DFT results

DFT-PBEsol predicts that Au_4/SiO₂(101) (α-cristobalite, 2.4 OSiMe3 nm⁻², 2.4 OH nm⁻²) (minimum-energy configuration found, non-reacted with the surface) (remark: the same calculation in r2SCAN+rVV10 missed its lab check; may include a change of the surface itself; an atom lies within the surface; a cluster changed between flat and heaped in this method; the flat form isn't level) has a binding energy per atom against isolated adatoms (positive if bound) of 1.72 eV, an energy to detach one atom as an isolated adatom of 2.69 eV, an energy per atom relative to the bulk metal of 1.59 eV, a binding energy per atom against free atoms (positive if bound) of 2.14 eV and an energy to split into adsorbed clusters of 2 and 2 atoms of 0.32 eV.